Ge vacancy near the relaxed Si0.25Ge0.75(001)/SiO2 interface, Si0.25Ge0.75 side of interface 2, d = 9.0 Å, NN = 3 Ge + 1 Si
functional: HSE06
remark: one site in one model; a nearby site is lower; a lower state of another sort isn't counted; this method missed its lab check
vertical level above valence band of Si0.25Ge0.75 (charge 0 to -1): 0.33 eV
relaxation energy after the vertical transition (charge 0 to -1): 0.16 eV
vertical level above valence band of Si0.25Ge0.75 (charge -1 to 0): 0.04 eV
relaxation energy after the vertical transition (charge -1 to 0): 0.12 eV
mass-weighted displacement ΔQ between the charge states (0/-1): 5.5 amu^½ Å